DFT results

Ag1 Li1 S1 (#216) was studied in HSE06, where its volume equals 17.9 Å³/atom.
Al1 B2 Li5 (#156) was studied in PBE, where its volume equals 15.1 Å³/atom.